Calculated properties

- a regular Si atom (as a self-trapping site) near the interface of SiO2 on the polar faces of 4H-SiC, 5.3 Å into the amorphous SiO2 from interface 2, the C face, (000-1), of 4H-SiC against SiO2, at a site bonded to 4 O: TASK (remark: one site in one model; shallow levels aren't counted) lowest-energy charge state throughout the 4H-SiC gap 0.00 e